Task: estimate the r2SCAN molecular dynamics result for the recoil ejection of GeH from the surface of germanium (100)-(2×1) whose dimers each carry one SH and one hydrogen, with all SH on one side of the row (kick along the outward normal to the group GeH as a whole, which has 3 Ge-Ge bonds to the surface and whose Ge lies 2.34 Å below the highest atom, 1.28 nm² cell at 0 K, one trajectory after a recoil of 7.901 eV).
Answer: magnetic moment within the GeH's atomic spheres (at 126.38 fs) 0.23 μB, magnetic moment within the GeH's atomic spheres (at 156.99 fs) 0.28 μB, magnetic moment within the GeH's atomic spheres (at 190.96 fs) 0.30 μB and magnetic moment within the GeH's atomic spheres (at 228.43 fs) 0.32 μB